First-principles data

Compound, Space group, Case, Method, Remark, Result
reaction Ni(iPr-amd)2* → Ni(CH3CH(CH3)NC(CH2)NCH(CH3)CH3)(iPr-amd)* + H* on Ni/Si-terminated NiSi(111) precovered with 0.6 iPr-amd per nm², -, "1.54 nm² cell, iPr-amd: N,N'-diisopropylacetamidinate", harmonic transition-state theory on RPBE//rev-vdW-DF2, "the surface itself rearranges; may be too fast, as any rise to the separated fragments isn't counted; the reactant is unbound in this method, so this means little", log10 of the forward rate coefficient in s⁻¹ at 200 °C 0.0; log10 of the forward rate coefficient in s⁻¹ at 300 °C 2.3; log10 of the forward rate coefficient in s⁻¹ at 400 °C 4.0
a-GaZnO (Ga:Zn = 1:1), -, "random atom, defect-free", LAK ΔSCF on r2SCAN geometries, not checked against measurements; a learned potential made the glass, 1σ width of the Zn 2p core-level shift (CLS) distribution for 16 sites 0.42 eV; mean Zn 2p core-level binding-energy shift over the 11 sites bonded to 4 O (relative to the Zn mean in the defect-free film) 0.11 eV; mean Zn 2p core-level binding-energy shift over the 3 sites bonded to 5 O (relative to the Zn mean in the defect-free film) -0.15 eV
α-cristobalite SiO₂(101) surface with 4.9 single silanol groups per nm², -, "Al atom (in a molecule with no bond to the surface; bonded to 3 H and N) of intact adsorbed AlH3(NMe3), coverage 0.61 per nm²", r2SCAN ΔSCF on r2SCAN+rVV10 geometries, "its lab check passed, but had no case like this; its calibration, in a metal, may not carry over", "Al 2p3/2 BE (vs. E_vac of the adsorbate-free surface, one-point calibration to experiment) 79.32 eV"
HCN on the θ-CuAl₂(101) surface terminated by Al and Cu, -, -, detailed balance with unit sticking on r2SCAN+rVV10//rev-vdW-DF2, the same calculation in rev-vdW-DF2 missed its lab check on binding energies, log10 of the thermal desorption rate constant k_des in s⁻¹ at 200 °C 1.0; log10 of the thermal desorption rate constant k_des in s⁻¹ at 300 °C 3.8; log10 of the thermal desorption rate constant k_des in s⁻¹ at 400 °C 5.7
amorphous In-Ga-Zn oxide (In:Ga:Zn = 2:1:3), -, "Zn atom (with a share of the trapped electrons; neighbours O at 1.95, 2.02 and 2.03 Å; nearest metal Ga at 2.53 Å; 1.72 Å from the defect) at an O vacancy (charge 0; the missing O was bonded to 1 Ga and 3 Zn; nearest metals Ga at 1.6 Å, Zn at 1.7 Å, Zn at 1.9 Å, Zn at 2.4 Å and Zn at 3.4 Å)", r2SCAN meta-GGA, "such values missed their lab check; a learned potential made the glass; the sign means little, as η is near 1", C_Q (e²qQ/h) of ⁶⁷Zn 8.4 MHz; η (EFG) 0.91
bare Co(0001) surface, -, "ordered monolayer of the carboxylic acid C13H23F3O2 (R-COOH → RCOO* + ½ H2, R = 12,12,12-trifluorododecyl), 3.81 molecules per nm², 1 per cell", optB88-vdW on rev-vdW-DF2 geometries, not checked against measurements; uncertain by about 0.2 μB, change in spin moment of the ferromagnetic slab upon adsorption -0.1 μB per molecule
extra O atom at an interstitial site near the amorphous HfO₂/amorphous SiO₂ interface, -, "1.3 Å into the amorphous HfO2 from interface 1, bonded to 3 Hf at charge +1, bonded to 1 Hf + 1 Si at charge -2", r2SCAN meta-GGA, one site in one model; the glass itself may hold the carrier; includes a wider rearrangement of the stack; the defect moves or rebonds away from this site; not converged with the cell's size; its depth differs with its charge; the same calculation in HSE06 missed its lab check, Fermi level above the amorphous HfO₂ VBM at which charge states 0 and -2 have equal formation energy 0.77 eV
ordered Hf₀.₅Zr₀.₅O₂, "Cmmm, No. 65", "Pt in an interstitial position (Ptᵢ), with the pure elements as reservoirs", HSE06 hybrid DFT, a lower state may be missing; a hybrid suits this metal reservoir poorly; not checked against measurements, formation energy E_f of the defect with charge -4 for a Fermi level at the top of the valence band 22.91 eV